Calculated properties

According to PW6B95-D3(BJ)//ωB97X-D3(BJ), the gas-phase ligand-exchange reaction HfI$_{4}$ + AlH$_{3}$ → HfHI$_{3}$ + AlH$_{2}$I (remark: not checked against measurements) has a reaction enthalpy at 298 K of 43.0 kJ/mol.